formula & system & method & remark & result \\
\hline
pristine (001) facet of monoclinic-phase WO3 & ordered monolayer of the phosphonic acid C12H27O3P (R-PO(OH)2 → RPO3H* + H*, R = dodecyl, H* on a surface anion), 1.84 molecules per square nanometre, with 1 in the computational cell & BEEF-vdW on rev-vdW-DF2 geometries & this kind of calculation missed its lab check; such changes were mostly too negative; protons moved, so the layer isn't quite the equation's product & work function change upon coating (vacuum level shift, no band bending) -1.12 eV \\
(110) face of bare tungsten & ordered monolayer of the alkyne C8H6 (R-C≡CH → RCC* + ½ H2, R = phenyl), 3.54 molecules per square nanometre, with 1 in the computational cell & optB88-vdW on rev-vdW-DF2 geometries & this kind of calculation missed its lab check; such changes were mostly too negative; noisy by about 0.05 eV & ΔWF upon coating -0.93 eV \\
unmodified TiN (100) surface & ordered monolayer of the phosphonic acid C2H7O3P (R-PO(OH)2 → RPO3H* + ½ H2, R = ethyl), 3.2 molecules per square nanometre, with 2 in the computational cell & r2SCAN+rVV10 on rev-vdW-DF2 geometries & this kind of calculation missed its lab check; such changes were mostly too negative & ΔWF upon coating 0.47 eV \\
adsorbate-free α-Al2O3(0001) & ordered monolayer of the thiol C12H23F3S (R-SH → RS* + H*, R = 12,12,12-trifluorododecyl, H* on a surface anion), 2.56 molecules per square nanometre, with 1 in the computational cell & r2SCAN+rVV10 on rev-vdW-DF2 geometries & this kind of calculation missed its lab check; such changes were mostly too negative & work function change upon coating (vacuum level shift, no band bending) 1.44 eV \\